DFT results

formula  symmetry  case  theory  result  experimental value
Be17Nb2  R-3m  -  r²SCAN  bulk modulus B0 144 GPa  bulk modulus = 141 GPa (hR19)
Sb3AsS6  Pmc2_1  V_As⁰  r²SCAN+rVV10  vacancy-induced change in total magnetic moment 1 μ_B  -